First-principles data

amorphous InGaZnO4, 24 Zn atoms, defect-free, quenched sample 8 / LAK on r2SCAN geometries (remark: such values missed their lab check; a learned potential made the glass) / mean absolute ⁶⁷Zn quadrupolar coupling constant C_Q over all sites 24.5 MHz / average magnitude of C_Q(⁶⁷Zn) for the 19 Zn atoms bonded to 4 O 23.4 MHz / average magnitude of C_Q(⁶⁷Zn) for the 4 Zn atoms bonded to 5 O 22.2 MHz
amorphous multicomponent oxide with In, Ga and Zn cations in a mole ratio of 2:2:1, 14 Zn atoms, pristine, quenched model 7 / LAK on r2SCAN geometries (remark: such values missed their lab check; a learned potential made the glass) / mean absolute ⁶⁷Zn quadrupolar coupling constant C_Q over all sites 20.9 MHz / average magnitude of C_Q(⁶⁷Zn) for the 11 Zn atoms bonded to 4 O 18.7 MHz